HISS predicts that a Si dangling bond (backed by two C and one N) with As in place of the Si near the interface of nitrided SiO2 on 4H-SiC(11-20) (0.7 Å into the 4H-SiC from interface 2) (remark: one site in one model; shallow levels aren't counted) has a thermodynamically stable charge state with EF at the 4H-SiC valence band maximum of 1 e and an equilibrium defect charge with EF aligned to the bottom of the conduction band of 4H-SiC of 0.00 e.

rev-vdW-DF2 on r2SCAN+rVV10 geometries gives the reaction Si-C + HBr → Si-Br + H-C of one molecule with one Si-C bond in a-SiOCN containing 11 at.% H (Si40O40N18C10H14 cell) (site-averaged over 3 representative bonds) (remark: the same calculation in r2SCAN+rVV10 missed its lab check on reaction energies; the glass is a bond-switching model; many such bonds gave no path) an energy of reaction from the separated gas molecule and glass, negative when energetically favored of 0.64 eV.

rev-vdW-DF2 predicts that the band of the bend of OH bonded to Hf and two La (the 2nd highest in wavenumber of 4 such; one mode per cell) at the reacting site before the step O-HfCl3* + H2O → O-HfCl2(OH)* + HCl (earlier: HfCl4 binds at O-H and loses Cl as HCl) on hexagonal La2O3(0001) hydroxylated to 10.0 OH groups per nm² (in-plane cell area of 1.2 nm²) (remark: not checked against measurements; one of several forms of this termination) has an integrated IR absorption intensity per cell, polarised along the surface normal of 10 km/mol.

r2SCAN+rVV10 gives a loss peak (mostly the Ge-H stretch of GeH bonded to three Si) in the infrared difference spectrum (after less before, reacting groups only, field normal to the surface, 20 cm-1 line width) of the step Cl* + H* → HCl(g) (at an adatom and the nearest rest atom (Si-Cl and Ge-H)) on otherwise clean Si(111)-2×2 with adatoms (in-plane cell area of 1.5 nm²) (remark: not checked against measurements; the product may have lower forms) an IIR lost per cell (one line of equal height) of 11 km/mol.

r2SCAN ΔSCF on r2SCAN+rVV10 geometries gives an N atom (bonded to 2 C and Zr; one of 2 alike) of intact adsorbed Zr(NEtMe)4 on uncovered (111) face of iridium (adsorbate coverage of 0.63 per nm²) (remark: its lab check passed, but had no case like this) an EB(N 1s) (EF = 0, calibrated to one experimental line) of 397.31 eV.

binary-encounter-Bethe (BEB) theory on G0W0 levels//ωB97X-D3(BJ) predicts that gaseous Al(OiPr)3 (name: triisopropoxoaluminium) (remark: not checked against measurements) has an electron energy at the ionization cross section maximum of 76 eV.

ωB97X-D3(BJ) gives the gas-phase formation of TaH3Br2 and AlH2Br from TaH2Br3 and AlH3 via ligand exchange an entropy of the singlet transition state for step 1 of 2 relative to the separated reactants at 298 K and 1 bar of -157.8 J/(mol K) and a zero-point energy contribution to the transition-state enthalpy relative to the separated reactants (singlet pathway, step 1 of 2) of 14.4 kJ mol⁻¹.

HSE06 on r2SCAN+rVV10 geometries gives boron and lanthanum co-doped zinc blende AlN, 8.33 at.% B and 8.33 at.% La on the cation sublattice (no applied stress, one SQS realization with cell contents Al40B4La4N48) (remark: not checked against measurements) a VBM relative to wurtzite, aligned at the anions of -0.44 eV and an E_CBM − E_CBM(wurtzite), aligned at the anions of -0.62 eV.

PW6B95-D3(BJ)//ωB97X-D3(BJ) gives the gas-phase protolysis MoH2Cp2 + HN(CH3)2 → MoH(N(CH3)2)Cp2 + H2 (remark: the same calculation in ωB97M-V missed its lab check on activation energies) an enthalpy of activation at 298 K (singlet pathway, from separated reactants) of 267.4 kJ mol⁻¹.

DFT-r2SCAN predicts that Cl interfacial diffusion along the coincidence boundary between Ir(111) and 3C-SiC(111) terminated by Si (4:3 lattice match, 30° rotation, strains of 1.9% and 1.9% in SiC) (remark: this method missed its lab check; an idealized interface) has an Em(Cl_Ir–V_Ir) along [-101] of 3.67 eV and an Em(Cl_Ir–V_Ir) along [1-21] of 3.67 eV.

PBEsol ΔSCF on r2SCAN+rVV10 geometries predicts that a C atom (bonded to 2 H, O and C; one of 3 alike) of intact adsorbed (3-aminopropyl)triethoxysilane on uncovered (110) face of molybdenum (adsorbate coverage of 0.65 per nm²) (remark: not checked against measurements) has a core-level C 1s binding-energy shift (relative to C bonded to 2 H, O and C in gaseous APTES, after adding the adsorbate-free surface's work function) of -0.61 eV.

DFT (LDA) predicts that a bilayer of GaSe-type GaInS2 (S-In-Ga-S from the bottom) on ZrS2 sliding from AbC AccA to AbC BaaB stacking (sites lettered from the bottom, anions in capitals, strained to a common lattice) (remark: not checked against measurements) has a max. interlayer shear stress leaving AbC AccA stacking of 403 MPa.

rev-vdW-DF2 predicts that an ordered monolayer of the alkyne C14H26 (R-C≡CH → RCC* + ½ H2, R = dodecyl) on adsorbate-free RuAl(110) (remark: this kind of calculation missed its lab check; r2SCAN+rVV10's magnetism here may be an artefact) has a packing density with the lowest energy per molecule among 3.19, 3.99 and 5.32 of 3.99 molecules/nm².

r2SCAN+rVV10 gives the reaction Si-O + HBr → Si-Br + H-O of one molecule with one Si-O bond in non-crystalline La2Si2O7 (in the product, at one 1.7 Å Si–O bond picked for a low product, with the attacked Si bonded to 4 O, and the leaving O to 2 Si at 140° to the bond) (remark: a learned potential made the glass; other bonds change too; the molecule splits at another bond first) an internuclear distance r between the attacked silicon and the leaving oxygen of 3.63 Å, an interatomic distance from the attacked Si center to the Br of the reacting molecule of 2.45 Å, a d(Br_molecule–H_transferred) of 3.12 Å and a distance d(O–H) between the leaving and transferred atoms of 1.00 Å.

rev-vdW-DF2 gives SiH2Cl adsorbed on Si-terminated tetragonal WSi2(112) precovered with 9.6 CO per nm² (1.24 nm² cell) (remark: the surface itself rearranges; the layer rearranges into a lower form than its reference; the layer has a lower arrangement that the search missed; the search may have missed a lower arrangement of the layer; may include a further rebuilding of the surface; the layer is metastable) a d_min(Si_ads-Si_surf) of 2.38 Å, an adsorbate Si–H bond length of 1.49 Å and an adsorbate Si–Cl bond length of 2.07 Å.

RPBE gives an ordered alloy with Ir substituting for 1 of 16 W atoms in tungsten (Im-3m) (charge-neutral W15Ir cell with Pm-3m symmetry) an average lattice parameter a referred to the host unit cell of 3.191 Å.

DFT-r2SCAN predicts that a Si dangling-bond site (neighbours: two O, one Ge) near the SiO2-on-Ge(001) interface (1.1 Å into the amorphous SiO2 from interface 2, total charge 0, reaction: Si• + H2 → Si-H + H) (remark: one path at one site in one model; the bonds that change differ from those named; the released atom ends up bonded, not free; an end point may not be fully relaxed; the same calculation in HSE06 missed its lab check) has a reverse energy barrier of 1.40 eV.

optB88-vdW on rev-vdW-DF2 geometries predicts that an ordered monolayer of the phosphonic acid C4H11O3P (R-PO(OH)2 → RPO3* + H2, R = butyl) on bare Au(111) (3.43 molecules per nm², 1 per cell) (remark: this kind of calculation missed its lab check; such changes were mostly too negative; noisy by about 0.05 eV; without the herringbone reconstruction) has a work function change upon coating of 0.32 eV.

a mean-field microkinetic model on optB88-vdW//rev-vdW-DF2 (worse than guessing on published processes) gives thermal ALD of platinum films on Pt(111) from PtF6, with HCOOH as the second reactant (doses: 10 Pa for 2 s then 100 Pa for 10 s, with 5 s purges) (remark: this model missed its lab check) a maximum ALD window temperature in a 50–400 °C scan of 175 °C.

rev-vdW-DF2 predicts that the decomposition of chemisorbed or physisorbed CH3OH to surface-bound CH3O and H on Si/Ti-terminated Ti5Si3(0001) (remark: not checked against measurements; the program warned about an electronic state) has a ΔEr (each adsorbed species calculated separately) of -2.92 eV.

rev-vdW-DF2 + harmonic transition-state theory gives inward migration of O at the PtSi(011) surface with Si termination (lattice setting b < a < c, 1.3 × 10¹⁴ O atoms/cm², initial state the most stable site at depth ≤ 2.37 Å, final state the most stable site at depth 2.37–4.73 Å) (remark: not checked against measurements; metastable, as a structure with a displaced host atom lies lower) a lg(k/s⁻¹) at 200 °C of 0.3, a lg(k/s⁻¹) at 300 °C of 2.5 and a lg(k/s⁻¹) at 400 °C of 4.1.

DFT-r2SCAN gives Hf at the coincidence interface of Mo(110) with O-terminated α-quartz SiO2(0001) (substituting on the most compressed Mo site, one solute atom per 1.19 nm², matched at 17:6 surface cells, rotated by 4.7°, SiO2 strained by -0.9% and -4.3%) (remark: not checked against measurements; an idealized interface, with no sites tried inside the SiO2; the partner has distorted) a segregation energy from substitutional solution in bulk molybdenum (negative when the solute is bound) of -1.51 eV.

PBEsol (partly with r2SCAN force constants) + T-matrix and Boltzmann transport gives tellurium-site phosphorus (P_Te) in zinc-blende ZnTe (defects of charge -1 at 1 × 10²⁰ cm⁻³, no scattering by free electrons or holes) (remark: the same calculation in r2SCAN missed its lab check on dopants that give free carriers; the defect's scattering is probably a little low) a mean phonon scattering rate at 0.5 THz due solely to defect-induced IFC changes of 0.016 ns⁻¹, a mean phonon scattering rate at 1 THz due solely to defect-induced IFC changes of 0.68 ns⁻¹, a mean phonon scattering rate at 1.5 THz due solely to defect-induced IFC changes of 11 ns⁻¹ and a mean phonon scattering rate at 2 THz due solely to defect-induced IFC changes of 17 ns⁻¹.

optB88-vdW//rev-vdW-DF2 predicts that the reaction AlI* → Al* + I* on Al-terminated Al3Ta(110) precovered with 17.2 Al per nm² (in-plane cell area 1.4 nm²) (remark: this method puts whole depositions too far uphill) has a ΔEr (each adsorbed species calculated separately) of 0.09 eV.

RPBE//r2SCAN+rVV10 gives the initially clean β-Si3N4(10-10) surface after adsorption of 4.5 HBr molecules per nm² (surface area of 1.32 nm² per cell) (remark: a rebuilt layer, which a real surface needn't reach) a vacuum level offset between the modified and unmodified surfaces (modified minus unmodified), referenced to the bulk-like region of the slab of -0.41 eV.

ωB97M-V/C-PCM//B3LYP-D4 gives the aqueous cleavage of the Si-Ge bond of SiH2(GeH3)-GeH3 (a cluster model of SiGe) by F⁻ (4 further explicit waters, etchant at 1 mol/L, associative path) (remark: this method missed its lab check; no saddle was found, so a constrained structure stands in for it) a ΔG‡(TS2) with respect to the separated reactants for Si–Ge bond scission at 25 °C of 62.1 kJ mol⁻¹ and a Gibbs energy of the third activated complex (Si-O bond forming) minus the summed Gibbs energies of the individual reactants at 25 °C of 66.0 kJ mol⁻¹.

HSE06-D3(BJ)//r2SCAN+rVV10 gives the reaction GeH3SiH3(g) + H* → SiH3* + GeH4(g) (exchange with a surface group; the two bonds swap partners) at a surface Ge atom on hydrogen-terminated Ge(110) surface (A = 1.36 nm² per surface cell) (remark: not checked against measurements) a binding energy before reaction (negative if bound) of -0.36 eV, a reaction energy with both reactants and products at infinite separation of -0.31 eV, a reaction energy to the adsorbed product state, referenced to the separated reactants, before desorption of -0.55 eV and a ΔE_des of the gaseous product of 0.24 eV.

DFT-r2SCAN predicts that interstitial W in a bond-switching model of normal-density amorphous SiO2 (EF = E_CBM − Eg/2) (remark: not checked against measurements; the glass is a bond-switching model; no lower charge was tried) has a q of the most stable charge state of 0.00 e.

DFT-r2SCAN predicts that an N vacancy near the interface of pseudomorphic Al0.25Ga0.75N on GaN(0001) (6.2 Å into the GaN from interface 2, the N face, (000-1), of GaN against Al0.25Ga0.75N, total charge +1, reaction: the N vacancy + H2 → 2 H on its cations) (remark: one path at one site in one model; not checked against measurements) has an ETS − EIS of 0.12 eV, a reverse energy barrier of 1.92 eV and a reaction energy (negative = exothermic) of -1.80 eV.

HSE06 on r2SCAN geometries predicts that the oxygen recoil atom in hafnium oxide (monoclinic baddeleyite structure with a < b < c and β = 99°, knocked-on atom with 3 bonded Hf neighbours, 192-atom cell, 0 K, initial velocity along [0.56 1 0.7], 55° from aiming at a bonded neighbour, path missing the O atom 2.7 Å ahead by 0.8 Å, single trajectory after a 35.7 eV recoil) (remark: not checked against measurements) has a stored energy E_stored of the displacement damage after structural relaxation of 5.11 eV.

DD-r2SCAN gives the germanium–zinc complex (Ge_Ga–Zn_Ga) in monoclinic gallium oxide (lowest-energy configuration for each charge state) (remark: not checked against measurements) a relaxation volume in charge state +1 with the Fermi level at the valence band maximum of 3.1 Å3 and a defect relaxation volume in charge state +1 at EF = E_CBM of 10.3 Å3.

PBEsol on HSE06 geometries predicts that the scandium–nitrogen complex (Sc_Al–N_i) in wurtzite aluminum nitride (charge +2, spin 1/2, about Cs symmetry, nucleus: Sc with 6 N at 2.00 to 2.34 Å, part of the defect, 2.33 Å from the atom with the most spin) has a spin-up minus spin-down electron count in the atom's Voronoi cell of 0.033 electrons.